Calculated properties

Crystal; Symmetry; Case; experiment; Theory; Remark; Result
Ge2SbGaTe5; P3m1, trigonal; -; -; PBEsol+SOC; -; density of states within about 0.2 eV of the Fermi level 0.317 states/eV per atom
zirconium silicon sulfide; P4/nmm, tetragonal; -; -; optB88-vdW; -; formation energy -1.4 eV per atom
Sr3MnTa2O9; P-3m1; -; -; PBE+U; -; volume 14 Å³ per atom
wurtzite AlN; P63mc; +3% uniaxial strain along [11-20]; -; revPBE+D3(BJ); -; mean electron effective mass 0.35 electron masses
Al2NP; R3m, rhombohedral; -1.2% biaxial strain in the (0001) plane; -; LDA; -; "energy relative to the unstrained cell 3.209 meV/atom; mean in-plane stress, positive in tension -2.833 GPa"
Ag3SiP7; P2_1/m, monoclinic; -; -; LDA; doubtful: the gap is so narrow that the bands may be inverted; mean electron effective mass 0.31 electron masses
Al4Te2SeS; Pm, monoclinic; -0.5% biaxial strain in the (100) plane; -; LDA; doubtful; mean electron effective mass 0.59 electron masses
Zn3HgSe4; Pm; -; -; HSE06@PBE; -; calculated band gap 1.5 eV
Mg3B2S6; Pnnm, orthorhombic; -; -; MACE-MPA-0 (machine-learned potential); -; formation energy -1.0 eV per atom
AgMgAuSn; F-43m, cubic; -; -; PBEsol; -; calculated band gap 0.0 eV
VSeO5; Pnma; on the lattice of SnSeO5; -; PBE; -; "mean distance to the nearest neighbour 1.716 Å; mean distance from the V site to its 6 nearest neighbours 2.050 Å"
Zn3Sb2; P42/nmc; -; -; PBEsol; -; density of states within about 0.4 eV of the Fermi level 0.149 states/eV per atom
face-centered cubic nickel; -; -; a = 3.524 Å (cubic), density 8.9 g/cm³ (fibre); LDA; -; "lattice constant a 3.423 Å; density 9.718 g/cm³; mean distance to the nearest neighbour 2.421 Å"
MgCd5S3Te3; Pm, monoclinic; +3.6% biaxial strain in the (001) plane; -; r2SCANh; -; calculated smallest direct gap 1.554 eV
Ti5Se4; I4/m, tetragonal; +1.5% biaxial strain in the (001) plane; -; PET-MAD-S 1.6 (machine-learned potential); -; "energy relative to the unstrained cell 4.545 meV/atom; mean in-plane stress, positive in tension 2.594 GPa"
ordered Sn0.625Ge0.375; Cm, monoclinic; Cm order with 75% unlike pairs; -; r2SCAN; -; volume 30 Å³ per atom